First-principles data

| Compound | Case | Method | Remark | Spin-up minus spin-down s-electron count in the atomic PAW sphere [electrons] | p-projected spin density integrated over the atomic PAW sphere [electrons] | Spin-up minus spin-down d occupation in the atom's PAW sphere [electrons] |
|---|---|---|---|---|---|---|
| amorphous InGaZnO4 of low density (5.24 g/cm³) | In atom (neighbours O at 2.06, 2.11, 2.12, 2.13 and 2.13 Å; nearest metal In at 3.19 Å; 3.07 Å from the defect) at interstitial H (charge 0; as H on metal; nearest metals Zn at 1.7 Å, In at 2.2 Å, Zn at 2.5 Å, Ga at 2.8 Å and In at 3.1 Å) | LAK on r2SCAN geometries | a learned potential made the glass; the structure isn't a minimum in HSE06; this form is never the stable one in HSE06 | -0.002 | -0.002 | 0.001 |